Calculated properties

Crystal; Symmetry; System; Functional; Remark; Surface energy [J/m2]
Li2RuO3; C2/m; (111) surface; r²SCAN; -; 1.32
Y3Co3Ga8(001) slab; Immm, No. 71; -; r²SCAN; -; 1.21
yttrium platinum borocarbide(213) slab; I4/mmm, No. 139; -; r²SCAN; -; 1.55
Ca5Au3(105) slab; I4/mcm, No. 140; -; r2SCAN+rVV10; perhaps lowered by a distortion; 0.79
Y2Bi2O(20-1) slab; C2/m, No. 12; -; r2SCAN+rVV10; -; 0.64
Sr3Ga2O6(100) slab; I4/mmm, No. 139; -; r²SCAN; -; 0.98
SrCu2S2; I41/amd; (100) surface; r²SCAN; -; 0.43
KSr2BiO5; Immm; (100) surface; r²SCAN; -; 0.73
DyFe4Be(10-12) slab; P6/mmm, No. 191; -; r²SCAN; -; 2.12
Hf2Hg(001) slab; I4/mmm, No. 139; -; r2SCAN+rVV10; -; 1.77
YCo4B(10-10) slab; P6/mmm, No. 191; -; r²SCAN; -; 2.12
Sc4GeTe3(100) slab; Pm-3m, No. 221; -; r²SCAN; -; 0.42
Rb2HfO3(110) slab; Cmcm, No. 63; -; r²SCAN; -; 0.39
CuAl2-type Ta2Ni(111) slab; -; without spin polarization; r²SCAN; -; 2.95
HP-LaPdSn(11-21) slab; -; -; r²SCAN; -; 0.96
Ac2Ga2Te(01-18) slab; R-3m, No. 166; -; r2SCAN+rVV10; -; 0.98
Y5Ge2Sb2; Cmce; (100) surface; r²SCAN; -; 0.73
Cr3Si-type V3As(221) slab; -; -; r²SCAN; -; 2.44
In7GaSb8(100) slab; F-43m, No. 216; -; r2SCAN+rVV10; -; 0.69
In3AlSb4(310) slab; P-43m, No. 215; -; r2SCAN+rVV10; -; 0.68
ThRu3C(221) slab; Pm-3m, No. 221; -; r²SCAN; -; 2.31
BaSrZnP2(021) slab; Cmc2_1, No. 36; -; r2SCAN+rVV10; -; 0.85
BaHg2O3(110) slab; Immm, No. 71; -; r²SCAN; perhaps lowered by a distortion; 0.72
MgCdGe2P4(116) slab; I-4, No. 82; -; r²SCAN; -; 0.84
YNi3Si2(201) slab; C2/m, No. 12; -; r²SCAN; -; 2.00
NaNb2O4(AsO4); P2_1/c, No. 14; (10-4) facet; r²SCAN; -; 0.85
TiSn4O10(112) slab; P-1, No. 2; -; r²SCAN; -; 1.10
CsSb2S4(110) slab; P-1, No. 2; -; r²SCAN; -; 0.19
Bi2FeGaO6(100) slab; P1, No. 1; -; r2SCAN+U; -; 0.70
HgCrTeO6; C2/c; (11-3) surface; r²SCAN; may be polar; 0.60
sodium orthoplumbate(101) slab; P-1, No. 2; -; r²SCAN; -; 0.50
CdZn4Te5(101) slab; I-4m2, No. 119; -; r2SCAN+rVV10; -; 0.48